r2SCAN+rVV10 run on dehydrated a-SiO₂ (strained, exposed Si sites, 1.4 free OH nm⁻²), surface O atom (bonded to 2 Si, and to Sn of the adsorbate; 0.7 Å below the adsorbate-free surface's top heavy atom) beside intact adsorbed Sn(NMe2)4, adsorbate coverage of 0.69 per nm² (remark: one small patch, and a learned potential made the glass; the surface is metastable, as it has a lower form) finished: d_min(O–Si) = 1.69 Å, distance from O to its farthest bonded Si neighbor = 1.95 Å, O(surface)-Sn(adsorbate) bond distance = 2.05 Å